- polar o-phase (Pca21) Hf<sub>0.5</sub>Zr<sub>0.5</sub>O<sub>2</sub> (101) film with 8 layers of metal ions and vacuum on both sides, polar axis c, Hf and Zr in alternate planes, with 2 × (OH⁻ added on the positive face and H⁺ added on the negative face) per 37 Å² cell: r²SCAN+rVV10 (remark: not checked against measurements; it may have no barrier to the lower form; sensitive to the arrangement of H; only metastable) vacuum level of the positively polarized surface relative to the negatively polarized surface 0.56 eV, ionisation energy change ΔIE from the bare film (bulk band-edge reference, two-face average) -1.08 eV
- a free-standing (101) film of 12 cation layers cut from polar orthorhombic (Pca21) HfO2, polar axis c, with 1 × (OH⁻ added on the positive face and H⁺ added on the negative face) per 36 Å² cell: r²SCAN+rVV10 (remark: not checked against measurements; sensitive to the arrangement of H) vacuum level of the positively polarized surface relative to the negatively polarized surface 0.39 eV, ionisation energy change ΔIE from the bare film (bulk band-edge reference, two-face average) -0.56 eV
- a free-standing (101) film of 8 cation layers cut from polar orthorhombic (Pca21) ZrO2, polar axis c, with 1 × (F⁻ added on the positive face and H⁺ added on the negative face) per 37 Å² cell: PBEsol on r²SCAN+rVV10 geometries (remark: not checked against measurements; sensitive to the arrangement of H) vacuum level of the positively polarized surface relative to the negatively polarized surface 0.63 eV